## unimolecular decomposition of SnHF(g) to SnH(g) and F(g)
ωB97M-V//ωB97X-D3(BJ) results
remark: not checked against measurements
energy required to break the bond at T = 0 K: 4.92 eV

## the gas-phase dissociation HfCpH2 → HfH2 + Cp
r2SCAN-D4//ωB97X-D3(BJ) results
remark: not checked against measurements
energy required to break the bond at T = 0 K: 4.72 eV

## the gas-phase dissociation B(OMe)2 → B(OMe) + OCH3
ωB97M-V//ωB97X-D3(BJ) results
remark: not checked against measurements
energy required to break the bond at T = 0 K: 3.44 eV

## the gas-phase dissociation InH2(SMe) → InH2 + SMe
ωB97M-V//ωB97X-D3(BJ) results
remark: not checked against measurements
energy required to break the bond at T = 0 K: 3.10 eV

## unimolecular decomposition of ReOBr(g) to ReO(g) and Br(g)
r2SCAN-D4//ωB97X-D3(BJ) results
remark: not checked against measurements; a ground state's spin is unsure; lacks the spin-orbit correction
energy required to break the bond at T = 0 K: 4.37 eV

## the gas-phase dissociation PtOCl → PtO + Cl
PBE0-D3(BJ)//ωB97X-D3(BJ) results
remark: not checked against measurements; a ground state's spin is unsure
energy required to break the bond at T = 0 K: 3.38 eV

## the gas-phase dissociation AlCl3(NCMe) → AlCl2(NCMe) + Cl, NCMe: acetonitrile
r2SCAN-D4//ωB97X-D3(BJ) results
remark: not checked against measurements
energy required to break the bond at T = 0 K: 5.20 eV

## unimolecular gas-phase decomposition of SiF(NCO) to SiF + NCO
ωB97M-V//ωB97X-D3(BJ) results
remark: not checked against measurements
energy required to break the bond at T = 0 K: 4.97 eV

## gas-phase dissociation TaF4(NHMe) → TaF4 + NHMe
B2GP-PLYP-D3(BJ)//ωB97X-D3(BJ) results
remark: not checked against measurements
energy required to break the bond at T = 0 K: 4.12 eV

## the gas-phase dissociation MoCp(OH) → MoCp + OH
ωB97M-V//ωB97X-D3(BJ) results
remark: not checked against measurements
energy required to break the bond at T = 0 K: 5.34 eV

## gas-phase dissociation i-C3F7I → CF3CFI + CF3, parent molecule: heptafluoro-2-iodopropane
PBE0-D3(BJ)//ωB97X-D3(BJ) results
remark: not checked against measurements
energy required to break the bond at T = 0 K: 3.47 eV

## gas-phase dissociation TiF4(py) → TiF3(py) + F, py: pyridine
ωB97M-V//ωB97X-D3(BJ) results
remark: not checked against measurements
energy required to break the bond at T = 0 K: 5.21 eV